{"compound": "C1 V3", "space_group": "P6_322, No. 182", "method": "DFT-r2SCAN", "ρ [g cm⁻³]": 5.86, "decomposition energy ΔEd (compound minus competing phases) [meV/atom]": 111, "atomization energy per atom [eV per atom]": 5.73, "D(EF) [per eV per atom]": 0.76}
{"compound": "La1 Mn1 O6 Sr1 Ta1", "space_group": "Pc, No. 7", "method": "r2SCAN+U", "ρ [g cm⁻³]": 6.99, "decomposition energy ΔEd (compound minus competing phases) [meV/atom]": -23}
{"compound": "Cu1 F6 Ti1", "space_group": "P-1, No. 2", "method": "r2SCAN+U+rVV10", "ρ [g cm⁻³]": 3.90, "decomposition energy ΔEd (compound minus competing phases) [meV/atom]": -22}
{"compound": "Ca1 H8 La2", "space_group": "Immm, No. 71", "method": "DFT-r2SCAN", "ρ [g cm⁻³]": 4.25, "decomposition energy ΔEd (compound minus competing phases) [meV/atom]": 6, "atomization energy per atom [eV per atom]": 3.29}